rutile TiO2, (110) film strained 50% of the way to the lattice of RhO2, space group Cmm2, the ideal rutile cell's axes a ≤ b, single domain at 0 K and fixed strain by DFT-LDA (remark: the same calculation in r2SCAN+rVV10 missed its lab check; functionals disagree on how polar it is; the cell is polar, so this may be a frozen ferroelectric's response; its symmetry isn't settled; undoped rutile TiO2 comes out much too soft) => mean static relative permittivity 2530, out-of-plane static dielectric constant 456, static relative permittivity along the a axis 330, b-axis static dielectric constant 330, static dielectric constant along c 6940
Ca-alloyed BaTiO3 perovskite with 1 Ca on the Ba sublattice per 8 formula units, fully relaxed, space group R3m, pseudocubic a ≤ b ≤ c, single-domain response at constant strain, 0 K by r2SCAN+rVV10 with PBEsol's Born charges and ε∞ (remark: this method missed its lab check; functionals disagree over twofold along one direction; functionals give different space groups; the cell is polar, so this may be a frozen ferroelectric's response) => mean static relative permittivity 68.2, static relative permittivity along the a axis 68.2, b-axis static dielectric constant 68.2, static dielectric constant along c 68.2
Ti-doped m-HfO2 (P21/c), 6.25 cat% Ti, polar-phase (001) in-plane lattice, ε∥ = +2%, this phase in its lowest-energy epitaxial orientation, single quasirandom Hf30Ti2O64 supercell by r²SCAN (remark: not checked against measurements) => mean static dielectric constant at fixed strain 19.0, static out-of-plane κ at fixed strain, long and twofold axes in the film plane 22.2, average high-frequency dielectric constant ε∞ 4.65, lowest principal static κ at fixed strain 15.5, intermediate principal static κ at fixed strain 19.3, maximum principal value of the clamped static dielectric tensor (constant strain) 22.4
TiO2 in the rutile structure with Ti partially replaced by Y and Ta (1 and 1, respectively, in 8 formula units), single-domain Cm phase, lowest-energy configuration sampled, clamped at its stress-free lattice, 0 K, parent rutile axes ordered a ≤ b by r2SCAN+rVV10 with PBEsol's Born charges and ε∞ (remark: this method missed its lab check; a very soft mode makes the permittivity uncertain along one axis; the cell is polar, so this may be a frozen ferroelectric's response; undoped rutile TiO2 comes out much too soft) => mean static relative permittivity 165, static relative permittivity along the a axis 198, b-axis static dielectric constant 198, static dielectric constant along c 100
polar orthorhombic HfO2 (space group 29) with cation-site La at 6.25% and compensating O vacancies on 1.56% of the O sublattice, (001) film, -2% biaxial strain, one Hf30La2O63 SQS by r2SCAN+rVV10 (remark: not checked against measurements) => mean static dielectric constant at fixed strain 20.9, out-of-plane static dielectric constant at fixed strain 23.2, average high-frequency dielectric constant ε∞ 4.73, low-frequency dielectric constant along [100], the long axis, at constant strain 18.4, static relative permittivity εr along the b axis at constant strain 21.2, εcc(0) at fixed strain, c being the polar axis 23.2
ZrO2 in the tetragonal P42/nmc phase with 12.5% silicon substitution on the cation sublattice, zero external stress, random alloy modelled by one Zr28Si4O64 SQS by r²SCAN (remark: the same calculation in r2SCAN+rVV10 missed its lab check; the tetragonal cell is distorted, and is tetragonal only on average) => mean static dielectric constant at fixed strain 28.5, lowest principal static κ at fixed strain 18.9, intermediate principal static κ at fixed strain 32.4, maximum principal value of the clamped static dielectric tensor (constant strain) 34.3
Pca2₁ HfO2 with Al on 3.12% and Ta on 3.12% of the cation sites, zero external stress, random alloy modelled by one Hf30AlTaO64 SQS by GGA-PBEsol => mean static dielectric constant at fixed strain 22.8, low-frequency dielectric constant along [100], the long axis, at constant strain 20.1, static relative permittivity εr along the b axis at constant strain 25.2, εcc(0) at fixed strain, c being the polar axis 23.1
Al-doped tetragonal (P42/nmc) Hf0.5Zr0.5O2 with Al on 6.25% of cation sites and compensating vacancies on 1.56% of O sites, polar-phase (111) in-plane lattice, ε∥ = +3%, this phase in its lowest-energy epitaxial orientation, single quasirandom Hf15Zr15Al2O63 supercell by DFT-LDA (remark: the same calculation in r2SCAN+rVV10 missed its lab check; the tetragonal cell is distorted, and is tetragonal only on average) => mean static dielectric constant at fixed strain 35.9, static permittivity normal to the film at fixed strain, with its fourfold axis at about 55° to the film's normal 26.6, lowest principal static κ at fixed strain 19.0, intermediate principal static κ at fixed strain 31.3, maximum principal value of the clamped static dielectric tensor (constant strain) 57.3